Simulation summary

CsZnBiBr6 in P312 was studied in DFT (r2SCAN) (remark: doubtful: two programs disagree under PBEsol), where its directional harmonic mean hole mass ⟨1/mh*⟩⁻¹ equals 5.612 m_0.